First-principles data

Calculations on tetragonal InPtCa2N (space group P4/mmm) with r²SCAN yield a density of states within about 0.2 eV of the Fermi energy of 0.671 states/eV per atom.

Calculations on hexagonal Pt2Te (space group P6_3/mmc) (uniaxial [1-100] strain of +3%) with PBEsol yield a density of states within about 0.2 eV of the Fermi energy of 0.479 states/eV per atom, an energy relative to the unstrained structure of 5.084 meV atom⁻¹ and a uniaxial stress (tension positive) of 2.903 GPa.